Simulation summary

With r²SCAN molecular dynamics, we obtain for the recoil ejection of Br from the surface of initially bare Cu(110), then modified (added Br: 8.4 per nm²) (kick along the outward normal to the Br atom, which has 5 Br-Cu bonds to the surface and lies 0.16 Å below the highest atom, 0.72 nm² cell at 0 K, one trajectory after a recoil of 3.157 eV) (remark: may be off, as the trajectory didn't conserve energy well) a restoring force on Br at 221.01 fs of 0.16 eV/Å.